| Crystal | Symmetry | Case | Functional | Largest screened d-shell local moment in the paramagnetic phase [Bohr magnetons] | Largest instantaneous d-shell moment m_inst [Bohr magnetons] |
|---|---|---|---|---|---|
| perovskite Ti₃AlC | - | - | PBEsol+DMFT | 0.116 | 1.608 |
| Ge1 Sc2 Si1 V2 | P4mm | point defect Ga(Ge), 1 in 4 | PBEsol+DMFT | 0.281 | 1.901 |